Calculated properties

Formula; Space group; System; Theory; Result
Lu2AgC; R-3m; -; r2SCAN; "resistivity–mean free path product in the basal plane 11.34 10⁻¹⁶ Ω m²; ρλ along the c-axis 14.44 10⁻¹⁶ Ω m²"
ScHfCu2; I4/mmm; -; r2SCAN; "resistivity–mean free path product in the basal plane 10.39 10⁻¹⁶ Ω m²; ρλ along the c-axis 10.21 10⁻¹⁶ Ω m²"
AlPt2Ga; I4/mmm; -; WC; "resistivity–mean free path product in the basal plane 8.074 10⁻¹⁶ Ω m²; ρλ along the c-axis 7.920 10⁻¹⁶ Ω m²"
CaF2-type nickel disilicide; -; biaxial ε_∥ = +1.2%, (111) plane; r²SCAN+rVV10; "resistivity–mean free path product in the basal plane 13.45 10⁻¹⁶ Ω m²; ρλ along the c-axis 14.58 10⁻¹⁶ Ω m²; E(ε) − E(0) 3.894 meV/atom; mean in-plane stress (negative in compression) 3.783 GPa"